With rev-vdW-DF2, we obtain for a layer of atomic N on the Cu(111) surface (9.9 N atoms/nm²) (remark: this method missed its lab check on pure metals; the layer reconstructs the surface, and other reconstructions may be lower; metastable, as a structure with two adatoms bonded lies lower) a mean adsorption energy per N atom (N taken from gaseous NH3 minus 3/2 H2, negative if exothermic) of 2.66 eV.